Within HSE06-D3(BJ)//r2SCAN+rVV10 with a ωB97M-V cluster correction, the etch step (*N)2(*NH)Si(OH) + H2O(g) → (*N)2Si(OH)2···*NH2 (H2O adding across the Si-N back bond (to *NH), with a neighbouring group of the surface as the proton's relay) on β-Si3N4(0001) with surface group densities of 6.0 nm⁻² for OH and 6.0 nm⁻² for NH (1.50 nm² cell) (remark: r2SCAN+rVV10 missed its lab check on barriers; the surface is metastable, as it has a lower form) is found to have an activation barrier (from the adsorbed state) of 1.96 eV, a transition-state energy (relative to the separated reactants) of 1.38 eV and a reverse barrier of 0.39 eV.
a freestanding (11-20)-oriented film of wurtzite GaN (P63mc, 10 cation layers thick) (at -2% biaxial strain, bare) was studied in r2SCAN+rVV10 (remark: not checked against measurements), where its mean bond length in cation layer 1 (counted from the surface, mean of both faces) equals 1.866 Å, its mean bond length in cation layer 2 (counted from the surface, mean of both faces) equals 1.932 Å, its mean bond length in cation layer 3 (counted from the surface, mean of both faces) equals 1.936 Å, its mean bond length in cation layer 4 (counted from the surface, mean of both faces) equals 1.932 Å and its mean bond length in cation layer 5 (counted from the surface, mean of both faces) equals 1.932 Å.